At the r2SCAN level, monoclinic ordered PbGeS1.5Te1.5 (Cm) shows a N(E) within ~0.4 eV of E_F of 0.379 states/eV per atom.

According to PBE, tetragonal ordered HfGe0.5Si0.5Te (P-4m2) has a N(E) within ~0.4 eV of E_F of 0.165 states/eV per atom.

According to r2SCAN+rVV10, a neutral Ge vacancy (site 4 of 4) in SnSi4CGe4 (Cm) (30-atom cell) has a N(E) within ~0.4 eV of E_F of 0.244 states/eV per atom.

At the LDA level, triclinic TaNb2WO8 (P-1) shows a N(E) within ~0.4 eV of E_F of 0.445 states/eV per atom.

According to LDA, a neutral vacant Hf site (Va_Hf) in trigonal HfNbN2 (P3m1) (36-atom supercell) has a N(E) within ~0.4 eV of E_F of 0.289 states/eV per atom.

At the PBE level, rammelsbergite (nickel diarsenide) (Pnnm) shows a N(E) within ~0.4 eV of E_F of 0.356 states/eV per atom.

According to LDA (VWN), A15 trimolybdenum silicide has a N(E) within ~0.4 eV of E_F of 0.484 states/eV per atom.

At the rSCAN level, a C-for-N substitution (C_N) (site 1 of 3) in orthorhombic ordered Hf0.75Zr0.25N (Pmmm) (C doping level: 25%) shows a N(E) within ~0.4 eV of E_F of 0.269 states/eV per atom.

At the r2SCAN level, a neutral vacant C site (Va_C) (site 1 of 3) in rhombohedral Ta4C3 (R3m) (28-atom supercell) shows a N(E) within ~0.4 eV of E_F of 0.369 states/eV per atom.

At the PBE level, a Pb-for-Bi substitution (Pb_Bi) (4-fold site) in hexagonal Pt2Bi3 (P6_3/mmc) (Pb doping level: 16.7%) shows a N(E) within ~0.4 eV of E_F of 0.494 states/eV per atom.

At the LDA level, a Sn-for-Al substitution (Sn_Al) (site 3 of 5) in trigonal ordered W0.5Mo0.5Al5 (P312) (1 out of 30) shows a N(E) within ~0.4 eV of E_F of 0.199 states/eV per atom.

At the revPBE level, a Ga-for-Si substitution (Ga_Si) in cubic MoNiSi (F-43m) (Ga doping level: 25%) shows a N(E) within ~0.4 eV of E_F of 1.057 states/eV per atom, a spin polarization near the Fermi level of 23.54 %, a net magnetic moment of the simulation cell (spin only) of 4.983 μB and a largest single-site spin moment (m_max) of 0.918 μB.